bare Rh(111), N atom (bonded to O and N, and to Rh of the surface) of intact adsorbed N2O, coverage 1.01 per nm²; r²SCAN on r²SCAN+rVV10 geometries (remark: at best metastable, as a reacted form is lower); atoms-in-molecules (AIM) charge on N in the ground state 0.20 e; Bader charge on core-ionised N, counting the hole's positive charge -0.26 e; Bader electrons gained by the adsorbate upon core-hole creation (overestimates the charge transfer) 1.02
aq. reaction producing SiH3(OH) + SiF(OH)(OSiH3)(NHSiH3) from HF + Si(OH)(OSiH3)2(NHSiH3), pure water as a continuum only, non-dissociated solutes at 1 mol/L; PBE0-D3(BJ)/SMD//B3LYP-D4 (remark: checked against only a few measurements; the continuum hydrates HF too weakly); ΔG_rxn at 25 °C -26.6 kJ mol⁻¹
polar orthorhombic (Pca21) HfO2, film orientation (111), biaxial strain -3%, domain state: single, tensor axes: 1 = long axis, 3 = P direction from the fluorite reference; r²SCAN (remark: not checked against measurements); piezoelectric modulus e33 -1.83 C/m2; piezoelectric modulus e31 -1.24 C/m2; piezoelectric modulus e32 -1.61 C/m2; piezoelectric modulus e15 -0.13 C/m2; piezoelectric modulus e24 0.75 C/m2
α-cristobalite SiO2(101) with 2.4 OSiMe3 and 2.4 OH per nm², C atom (in C5H10O2; bonded to 3 H and C; one of 3 alike) of reacted tBuCOOH (turned into C6H13O2 (with CH3 from the slab, on Si)), coverage 0.61 per nm²; r²SCAN+rVV10 (remark: one of several forms of this termination; other products may be lower); C–H bond length 1.09 Å; d(C–C) 1.53 Å; height h above the top non-H atom of the adsorbate-free slab 2.0 Å
Si(111) with one F bonded to every outermost Si atom, etch step (*Si)3Si• + HCl(g) → (*Si)3SiCl + H(g) (the dangling bond taking Cl from HCl), in-plane supercell area: 1.15 nm2; r²SCAN+rVV10; r(Si-Cl) at the TS, bond formed 2.20 Å; Cl-H separation at the saddle point (bond broken in the reaction) 1.71 Å; minimum possible magnitude of the TS imaginary frequency 669 cm-1
single Ni atom adsorbed on W(110); GGA-PBEsol (remark: the same calculation in r2SCAN+rVV10 missed its lab check on metal adatoms); adatom adsorption energy E_ads (gas-phase atom as zero, negative if bound) -5.461 eV
TiO2 in the rutile structure, (110) film clamped to the lattice of RhO2, space group Cmm2; DD-PBE0 on r²SCAN+rVV10 geometries (remark: not checked against measurements); theoretical bandgap 3.15 eV
gaseous CCl2I⁻, singlet, anion of: dichloroiodomethyl radical; ωB97X-D3(BJ); Hirshfeld charge on C -0.24 e; Hirshfeld charge on each Cl atom -0.22 e; Hirshfeld charge on I -0.31 e
nitrogen incorporated in place of oxygen in an amorphous oxide of In, Ga and Zn in the atomic ratio 1:4:1, at an O site with original Ga–O bond lengths of 1.88, 1.89 and 2.00 Å; HISS (remark: a learned potential made the glass; not checked against measurements, and a related check on crystals missed; a single hole may be bound too weakly; one site in one model; may include the glass's own relaxation; includes a lasting rearrangement of the glass); correlation energy U including structural relaxation -0.15 eV
RuAl6 (Cmcm), r2SCAN structure, axes b < a < c; LAK; ρ₀λ product along a (constant mean free path approximation) 69.4 ×10⁻¹⁶ Ω m²; product of bulk resistivity and electron mean free path for current along b, with constant mean free path 17.0 ×10⁻¹⁶ Ω m²; product of bulk resistivity and electron mean free path for current along c, with constant mean free path 21.9 ×10⁻¹⁶ Ω m²; ρλ product (constant mean free path, from the direction-averaged conductivity) 25.3 ×10⁻¹⁶ Ω m²
gaseous Ir(PF3)⁻, singlet, anion of: (trifluorophosphine)iridium; ωB97M-V//ωB97X-D3(BJ) (remark: a ground state's spin is unsure); electronic energy of the triplet state with respect to the singlet state 0.08 eV
electron-induced fragmentation of gas-phase TaO into O⁺, a neutral tantalum atom and 2 outgoing electrons; PBE0-D3(BJ)//ωB97X-D3(BJ) (remark: not checked against measurements; includes a large, rough spin-orbit shift; an atom's spin-orbit lowering may be too small); 0 K thermochemical threshold energy 21.59 eV
the gas-phase dissociative ionization e⁻ + SiCl(NH2)2 → Si(NH2)2 + Cl⁺ + 2 e⁻; PBE0-D3(BJ)//ωB97X-D3(BJ) (remark: not checked against measurements); 0 K thermochemical threshold energy 15.89 eV
Cu (Fm-3m), interstitial C paired with Mn substituting for Cu, periodic simulation cell of 108 sites; PBEsol on rescaled r²SCAN geometries (remark: not checked against measurements; only an order of magnitude, with no vibrational entropy); log10 of the equilibrium association constant K = [XY]/([X][Y]) in dilute solution at 100 °C (pair and free-solute concentrations per host atom) 10.4; log10 of the equilibrium association constant K = [XY]/([X][Y]) in dilute solution at 400 °C (pair and free-solute concentrations per host atom) 6.1
low-density amorphous InGaZnO4 (5.24 g/cm³), O atom (bonded to 1 In, 1 Ga and 1 Zn at 1.80 to 2.17 Å) (the lower in coupling of 2 such), pristine structure from quench run 6; HSE06 on r²SCAN geometries (remark: such values missed their lab check; a learned potential made the glass; the sign means little, as η is near 1); oxygen-17 quadrupolar coupling C_Q 4.43 MHz
gas-phase reaction Cd(OMe)2 → CdH(OMe) + HCHO; transition-state theory on ωB97M-V//PBE0-D3(BJ) (remark: not checked against measurements); log10 k∞ (s⁻¹) at 200 °C -3.4; log10 k∞ (s⁻¹) at 300 °C -0.5; log10 k∞ (s⁻¹) at 400 °C 1.5
gaseous Ir(MeCp)(chd), 10 Pa in 100 Pa of N2, chd: 1,3-cyclohexadiene; unimolecular rate theory on r²SCAN-D4//PBE0-D3(BJ) (remark: the same calculation in ωB97M-V missed its lab check on main-group rates; faster routes may be missing); log10 of the upper limit to the total single-step unimolecular decomposition rate in s⁻¹ at 100 °C -30.2; log10 of the upper limit to the total single-step unimolecular decomposition rate in s⁻¹ at 200 °C -19.7; log10 of the upper limit to the total single-step unimolecular decomposition rate in s⁻¹ at 300 °C -12.8; log10 of the upper limit to the total single-step unimolecular decomposition rate in s⁻¹ at 400 °C -7.9; temperature at which the maximum estimate of the total one-step unimolecular dissociation rate reaches 0.01 s⁻¹ 585 °C
solid Ti(C9H18N2O)2 (C9H18N2O has SMILES CC1(C)C[N-]CCOCC[N-]C1), molecular crystal, SG P21/c, 4 f.u./primitive cell, hypothetical packing modeled on the Zr analog; rev-vdW-DF2; density 1.337 g cm⁻³; cell edge length parallel to the unique axis 11.064 Å
Σ5 (001) twist grain boundary in CsCl-type RhAl; RPBE (remark: not checked against measurements); EGB 1.400 J m⁻²
gas-phase reaction Ti(NMe2)3(OMe) → TiH(NMe2)3 + HCHO; PBE0-D3(BJ) (remark: not checked against measurements; the saddle lies below the separated products); one-step enthalpy of the transition state relative to the reactants at 298 K 243.0 kJ mol⁻¹; molar entropy of activation for one step at 298 K and 1 bar -29 J/(mol K)
corundum (Al2O3), nickel at an interstitial site, ground-state structure at each charge state q; r²SCAN (remark: not checked against measurements); double donor level (+2/+1) above Ev 3.83 eV; shift per unit pressure of the (+2/+1) defect level measured from the valence band edge, ET − EV -5 meV/GPa; pressure coefficient of EC − ε(+2/+1) 55 meV/GPa
gas-phase dissociation SbH2Me⁺ → SbHMe⁺ + H; ωB97M-V//ωB97X-D3(BJ) (remark: not checked against measurements); energy of dissociation at 0 K 2.10 eV
the reaction CH3CCH* → CH3C* + CH* on Al-terminated Al3Ti(110); RPBE//rev-vdW-DF2 (remark: not checked against measurements); reaction energy E_rxn, non-interacting separate adsorbates 0.36 eV
a-In-Ga-O (cation ratio In:Ga = 1:1), O atom (bonded to 2 In and 1 Ga; to 3 In and 1 Ga without the defect; 2.87 Å from the defect) at an O vacancy holding one H (charge -1; as H on metal; the missing O was bonded to 1 In and 2 Ga; nearest metals In at 1.5 Å, Ga at 1.7 Å, Ga at 2.7 Å, Ga at 3.5 Å and In at 3.7 Å); HSE06 on r²SCAN geometries (remark: such values missed their lab check; a learned potential made the glass; metals trap two of the electrons, and in HSE06 such forms are almost never as stable as charge +1); oxygen-17 quadrupolar coupling C_Q 4.40 MHz
rutile TiO2 with 1 Ti replaced by Mg and 1 oxygen vacancy in a supercell of 8 formula units, (110) layer lattice-matched by strain to SnO2, lowest in energy of the arrangements tried, space group P1, parent rutile cell axes with a ≤ b; PBEsol on r²SCAN+rVV10 geometries (remark: not checked against measurements; for one orientation of the dopants); mean Born effective charge Z*aa of Mg 2.31 e; average Born effective charge of Mg along the b axis 2.39 e; mean Born effective charge Z*cc of Mg 2.47 e; mean Born effective charge Z*aa of Ti 5.16 e; average Born effective charge of Ti along the b axis 5.17 e; mean Born effective charge Z*cc of Ti 5.43 e
I⁻ production by DEA to gas-phase SiBrI with SiBr as the neutral fragment; CCSD(T)//ωB97X-D3(BJ) (remark: not checked against measurements); 0 K thermochemical threshold energy -0.12 eV
dissociation step *CHNH → *CH + *NH on the (111) facet of Ni; harmonic transition-state theory on RPBE//rev-vdW-DF2; decadic logarithm of the forward rate coefficient in s⁻¹ at 200 °C 3.6; decadic logarithm of the forward rate coefficient in s⁻¹ at 300 °C 5.3; decadic logarithm of the forward rate coefficient in s⁻¹ at 400 °C 6.4; log10(k_rev/s⁻¹) at 300 °C, per site at unit coverages 1.3
Al(CH3)2 adsorbed on Al-terminated RuAl(100) precovered with 22.3 Ru per nm², periodic surface cell of 1.07 square nanometres; rev-vdW-DF2 (remark: the program warned about an electronic state; an adsorbed state may be short-lived; the layer is metastable); shortest Al–Ru bond length between adsorbate and surface 2.52 Å; shortest C–Ru bond length between adsorbate and surface 2.17 Å; Al–C bond length in the adsorbate 2.35 Å; maximum C-H bond length within the adsorbate 1.12 Å
Cl interstitial in amorphous In-Ga-Zn-O (In:Ga:Zn = 1:2:1), site where the -1 charge state is a chloride anion, Cl coordinated to one Ga at 2.32 Å and two Zn at 2.70 and 2.79 Å, EF at the conduction band edge, with respect to 1/2 Cl2; HSE06 (relaxed in HSE06) (remark: a learned potential made the glass; not checked against measurements; one site in one model); defect formation energy E^f[X^q] for q = -1 -0.66 eV
F-covered InP(110) at a coverage of 12.2 F atoms/nm², starting from the clean surface, removal of one surface atom as In(g), in-plane supercell area: 1.47 nm2; rev-vdW-DF2//r²SCAN+rVV10 (remark: not checked against measurements; a rebuilt layer, which a real surface needn't reach; an upper bound); E_removal (easiest site found, any ligands from the surface) 4.30 eV
beta-Si3N4 (P6_3/m), complex formed by a carbon atom occupying a silicon lattice site and a phosphorus atom occupying a silicon lattice site, charge -3, C1 symmetry, local vibrational mode: the 2nd highest of 5 found about its light atoms, in a phonon gap; r²SCAN (remark: its lab check passed, but had no case like this; the defect has a further local mode, which wasn't calculated; further local modes may be missing); harmonic vibrational frequency shift on substituting ¹³C for the defect's ¹²C -3.4 cm-1; harmonic ¹⁴N → ¹⁵N isotope shift for an N atom 1.71 Å from the defect P atom -1.9 cm-1
NaAuSn (Pnma), r²SCAN meta-GGA geometry, axes labelled c, a, b from longest to shortest; r²SCAN + SOC + Boltzmann transport with a constant relaxation time (remark: the same calculation in r2SCAN missed its lab check on Hall coefficients for a constant mean free path); ordinary RH (B ∥ a, B → 0, 295 K) 1.27 ×10⁻¹⁰ m³/C; ordinary low-field Hall coefficient RH for B ∥ b at 295 K (negative for electrons) -2.73 ×10⁻¹⁰ m³/C; ordinary part of the weak-field Hall coefficient at 295 K for H//c (RH < 0 if electron-like) -3.63 ×10⁻¹⁰ m³/C; direction-averaged ordinary low-field Hall coefficient RH at 295 K (negative for electrons) -1.70 ×10⁻¹⁰ m³/C